Calculations on Ge3Si5 [Amm2] with r2SCAN yield a volume of 21.0 A^3/atom.
With rVV10, we obtain for SiSI2 [C2/m] (-3% uniaxial strain along [010]) a cell parameter a of 15.09 Å, a b-axis length of 3.533 Å, a lattice parameter c of 11.23 Å, a crystal density of 4.010 g cm⁻³, a mean nearest-neighbour distance of 2.432 Å and a minimum distance from S to its nearest neighbors of 2.070 Å.
Calculations on SnSiO4 [C2] with vdW-DF yield a computed smallest valence-to-conduction band gap at the same k-point of 2.376 eV.
With GFN1-xTB (tight binding), we obtain for rock-salt GaN an arithmetic mean of the Voigt and Reuss shear moduli of 64.83 GPa, a modulus of elasticity (Hill average) of 163.0 GPa, an elastic stiffness c11 of 203.0 GPa, an elastic stiffness c12 of 66.45 GPa, an elastic stiffness c44 of 62.62 GPa and a ν_VRH of 0.257. As measured, GaN (P63mc) has a Young's modulus of 308 GPa (single crystal) and a Poisson's ratio of 0.18 (single crystal, 298 K). As measured, GaN (wurtzite, P63mc) has a shear modulus of 121 GPa (single crystal, indentation).
Calculations on ZnB2I8 [P-3m1] with vdW-DF yield a computed smallest valence-to-conduction band gap at the same k-point of 0.452 eV.
With WC, we obtain for SiTi [I-4m2] a mean density of states in a window of roughly ±0.2 eV centred on E_F of 0.410 states/eV per atom and a mean carrier speed at the Fermi energy of 4.010 10⁵ m/s.
Calculations on MoTeO6 [Pmn21] (-2% biaxial strain in the (010) plane) with PBE (remark: doubtful) yield a mean density of states in a window of roughly ±0.4 eV centred on E_F of 0.181 states/eV per atom.
With PBE, we obtain for MgCr4S8 [R3m] (+3% uniaxial strain along [11-20]) a cell parameter a of 6.911 Å, a lattice parameter c of 17.17 Å, a crystal density of 3.369 g cm⁻³, a mean nearest-neighbour distance of 2.380 Å, a minimum distance from Mg to its nearest neighbors of 2.503 Å and a d_max from Mg to its first coordination shell of 2.582 Å.
With LDA, we obtain for GaAl2AsSb2 [Imm2] an E_form of -0.24 eV per atom.
With PBE, we obtain for C2GeSi [C2/m] (at 6 GPa) a d_max from Ge to its first coordination shell of 2.068 Å and a relative volume variation of -3.963 %.
With RPBE, we obtain for Mg2Cd2Zn3Se7 [R3m] an elastic-constant Debye temperature T_D of 226.9 K.
Calculations on wurtzite GaSb [P63mc] (-2% biaxial strain in the (10-10) plane) with PET-OMAD-S (machine-learned potential) yield a volume of 27.8 A^3/atom.